Calculated properties

DFT-PBEsol gives a (110) film of GaP (about 12 Å thick, with Sb for the outermost P) an E_vac − E_CBM of 3.97 eV.
DFT (LDA) gives a two-dimensional (2D) nanosheet of 3R-NbS2 (1-layer) an electronic density of states near the Fermi level (within about 0.2 eV) of 0.847 states/eV per atom.